| Crystal | Symmetry | Functional | Volume [Å³/atom] |
|---|---|---|---|
| C₃In₂N₆ | P3̄1m, trigonal | r2SCAN meta-GGA | 14 |
| Ge31TcTe8Se24 | R3m | r²SCAN+rVV10 | 24 |